First-principles data

PET-OMat-S+D3(BJ) (machine-learned potential) run on AlBNP in P-6m2, No. 187, under biaxial strain of -0.75% in the (0001) plane finished: lowest zone-center optical phonon frequency (negative if imaginary) = 49.12 cm⁻¹
PBE run on Ga3PAs2 in Imm2, No. 44, -2.25% uniaxial deformation along [001], cell otherwise fixed finished: lowest zone-center optical phonon frequency (negative if imaginary) = 76.20 cm⁻¹
vdW-DF-cx run on boron nitride in P63/mmc, No. 194, under biaxial strain of +2% in the (0001) plane finished: lowest zone-center optical phonon frequency (negative if imaginary) = 47.25 cm⁻¹
PET-OMAD-S (machine-learned potential) run on Sn4NbSc in F222, No. 22 finished: lowest zone-center optical phonon frequency (negative if imaginary) = 49.85 cm⁻¹
PBE+D3 run on B2PN in P-4m2, -2.4% biaxial strain in the (001) plane, other dimensions held finished: lowest zone-center optical phonon frequency (negative if imaginary) = 417.3 cm⁻¹
LDA run on Cu2InGaO4 in P2/m, -1% uniaxial strain along [100] finished: lowest zone-center optical phonon frequency (negative if imaginary) = 42.76 cm⁻¹
PBEsol run on Sc2InGaN4 in Pmmm finished: lowest zone-center optical phonon frequency (negative if imaginary) = -50.62 cm⁻¹
PBE run on WSeTe, sheet finished: lowest zone-center optical phonon frequency (negative if imaginary) = 80.48 cm⁻¹
PET-MAD-S 1.6 (machine-learned potential) run on rocksalt silicon carbide in Fm-3m, No. 225, +3% biaxial (001) strain at constant perpendicular cell length finished: lowest zone-center optical phonon frequency (negative if imaginary) = 207.5 cm⁻¹
PET-OMAD-S (machine-learned potential) run on V3Ga3N8 in P-6, No. 174 finished: lowest zone-center optical phonon frequency (negative if imaginary) = -38.46 cm⁻¹
PET-OMAD-S+D3(BJ) (machine-learned potential) run on GaInSe2 in P-3m1, No. 164, under biaxial strain of +2.4% in the (0001) plane finished: lowest zone-center optical phonon frequency (negative if imaginary) = 22.36 cm⁻¹
PET-MAD-S 1.6 (machine-learned potential) run on Al2PAs in R3m, No. 160, under biaxial strain of +2.4% in the (0001) plane finished: lowest zone-center optical phonon frequency (negative if imaginary) = 91.54 cm⁻¹
SevenNet-l3i5+D3(BJ) (machine-learned potential) run on LiGaO2 in P4/mmm, +1.6% uniaxial strain along [001], other dimensions held finished: lowest zone-center optical phonon frequency (negative if imaginary) = 115.3 cm⁻¹
PBE run on GeSi3 in P-4m2, No. 115, under biaxial strain of -1.5% in the (100) plane finished: lowest zone-center optical phonon frequency (negative if imaginary) = 115.9 cm⁻¹
PBE run on Co3Fe in Pm-3m, No. 221 finished: lowest zone-center optical phonon frequency (negative if imaginary) = 189.3 cm⁻¹
Tersoff (force field) run on Ge3Si in R3m, No. 160, +2.4% biaxial (11-20) strain at constant perpendicular cell length finished: lowest zone-center optical phonon frequency (negative if imaginary) = 119.0 cm⁻¹
PBEsol run on VLiO2 in R-3m, No. 166 finished: lowest zone-center optical phonon frequency (negative if imaginary) = 278.6 cm⁻¹
RPBE run on Ti2SiGe in C2/m, No. 12, under biaxial strain of +2.4% in the (001) plane finished: lowest zone-center optical phonon frequency (negative if imaginary) = 80.92 cm⁻¹
PET-OMAD-S (machine-learned potential) run on PdCd3 in Pm-3m, +3% uniaxial strain along [001], other dimensions held finished: lowest zone-center optical phonon frequency (negative if imaginary) = 83.82 cm⁻¹
PET-OMat-S (machine-learned potential) run on PbCd3S2Se2 in Pm, No. 6 finished: lowest zone-center optical phonon frequency (negative if imaginary) = 26.66 cm⁻¹
SevenNet-l3i5 (machine-learned potential) run on Pb5S2Se2Te in I-4m2, No. 119 finished: lowest zone-center optical phonon frequency (negative if imaginary) = -28.55 cm⁻¹
LDA run on Ca2TiSnO6 in I4/m finished: lowest zone-center optical phonon frequency (negative if imaginary) = -150.4 cm⁻¹, direction-averaged optical dielectric constant = 4.950, long-wavelength index of refraction (isotropic average) = 2.225, refractive index difference n_e − n_o = 0.029
PW91 run on B2AsSb in P3m1 finished: lowest zone-center optical phonon frequency (negative if imaginary) = 107.1 cm⁻¹
PBEsol run on CoRu in P4/nmm finished: lowest zone-center optical phonon frequency (negative if imaginary) = 155.4 cm⁻¹
PBEsol run on antifluorite beryllium carbide, -1.5% strain applied along the [110] axis finished: lowest zone-center optical phonon frequency (negative if imaginary) = 638.4 cm⁻¹, direction-averaged optical dielectric constant = 6.982, long-wavelength index of refraction (isotropic average) = 2.642; vs experiment: unstrained Be2C (Fm-3m): refractive index 2.635
GFN1-xTB (tight binding) run on AlInPAs in R3m, No. 160, +3% biaxial (0001) strain at constant perpendicular cell length finished: lowest zone-center optical phonon frequency (negative if imaginary) = 34.16 cm⁻¹
PET-MAD-S 1.6 (machine-learned potential) run on MoNbTaP3 in Amm2, No. 38 finished: lowest zone-center optical phonon frequency (negative if imaginary) = 98.49 cm⁻¹
MACE-MPA-0 (machine-learned potential) run on Ni3Sn2Bi2 in Cm finished: lowest zone-center optical phonon frequency (negative if imaginary) = 70.74 cm⁻¹
LDA run on Sb2SeTe2 in R3m, No. 160 finished: lowest zone-center optical phonon frequency (negative if imaginary) = 57.52 cm⁻¹
PBEsol run on CdCu in Fd-3m, No. 227 finished: lowest zone-center optical phonon frequency (negative if imaginary) = 106.1 cm⁻¹
r2SCAN run on ScAl2N3 in P3m1, No. 156 finished: lowest zone-center optical phonon frequency (negative if imaginary) = 79.28 cm⁻¹, direction-averaged optical dielectric constant = 5.046, long-wavelength index of refraction (isotropic average) = 2.246, refractive index difference n_e − n_o = -0.020
PBEsol run on TiO2 in P42/nmc, on the lattice of HfO2 finished: lowest zone-center optical phonon frequency (negative if imaginary) = -123.8 cm⁻¹, direction-averaged optical dielectric constant = 8.715, long-wavelength index of refraction (isotropic average) = 2.952, refractive index difference n_e − n_o = -0.582; vs experiment: unstrained TiO2 (anatase, I41/amd): refractive index 2.55 (in air); unstrained TiO2 (rutile, P42/mnm): electronic permittivity 7.33 (low temperature), size of the birefringence 0.287 (visible)